ordered Ge0.5Si0.5O2 (C2221) by DFT-PBEsol → Hill shear modulus 29.88 GPa, E_VRH 55.30 GPa, Γ-point frequency of the computational cell's topmost phonon branch 1094 1/cm, VRH Poisson's ratio -0.074, polycrystalline longitudinal sound velocity 4.236 km s⁻¹, speed of sound (shear waves, polycrystal) 3.098 km s⁻¹